Calculated properties

Q: What does r2SCAN+rVV10 give for Cs2Np2PuTe6 in C2/m?
A: The formation energy is -1.4 eV atom⁻¹.

Q: What does r2SCAN+U+rVV10 give for NiCrCl6 in P-31m?
A: The mean net atomic charge of Ni from Bader analysis is 1.14 e, the mean net atomic charge of Cr from Bader analysis is 1.67 e and the mean net atomic charge of Cl from Bader analysis is -0.47 e.